- ilmenite-type sodium manganese trichloride, +1.5% biaxial strain in the (11-20) plane: PBEsol total magnetic moment per atom 1.0 μB per atom
- Ni4PdPt3 (I4/mmm): LDA total magnetic moment per atom 0.4 μB per atom
- AgRuAu2 (I-4m2, tetragonal): HSE06 total magnetic moment per atom 0.6 μB per atom
- LaCo2Sn2B (P4/mmm): OFR2 total magnetic moment per atom 0.4 μB per atom
- CrMn2Ni (P4/mmm, tetragonal), +1.5% uniaxial strain along [100]: LAK total magnetic moment per atom 2.4 μB per atom
- RuGe (P6/mmm, hexagonal), on the lattice of FeGe: r2SCAN-L total magnetic moment per atom 0.2 μB per atom
- TiCoGe (P-62m, hexagonal), +3.6% biaxial strain in the (0001) plane: BEEF-vdW (remark: doubtful: the cells may be in different spin or electronic states, so their differences needn't come from the stated change) total magnetic moment per atom 0.3 μB per atom
- Mn5Ru (Cmmm, orthorhombic): r²SCAN (remark: doubtful: it relaxed to a cell whose proportions differ from the given one's by over 8%) total magnetic moment per atom 1.6 μB per atom
- Mn2Ge (P6_3/mmc, hexagonal), -1% biaxial strain in the (0001) plane: WC total magnetic moment per atom 1.7 μB per atom
- Co2PtNi (I4/mmm, tetragonal): AM05+SOC total magnetic moment per atom 1.1 μB per atom
- NiCN2 (nickel cyanamide) (R-3m, rhombohedral), -1.5% biaxial strain in the (0001) plane: r²SCAN total magnetic moment per atom 0.0 μB per atom
- Y2FeNi (P4/mmm): PBEsol+SOC total magnetic moment per atom 0.4 μB per atom